Simulation summary

The reaction Si-H* + aniline → Si-NHPh* + H2 on Si(100)(2×1) saturated with one NH2/H pair per dimer (all NH2 on one side of the row) (simulation cell cross-section 1.18 nm²) was studied in r²SCAN+rVV10, where its length of the new N-Si bond in the product equals 1.76 Å.

The reaction Mo(NMe2)4 → MoC8H24N4* (in which the surface's N-Si bond parts; Mo(NMe2)4 = tetrakis(dimethylamido)molybdenum) on amorphous Si3N4 surface with 4.3 NH2 nm⁻² and 4.3 NH nm⁻² (simulation cell cross-section 1.16 nm²) was studied in r²SCAN+rVV10 (remark: a structure isn't fully relaxed; its edge-sharing tetrahedra may be unusually reactive; one patch of a glass that a learned potential made; other bonds change too; the slab has a lower form), where its length of the new N-Si bond in the product equals 1.81 Å.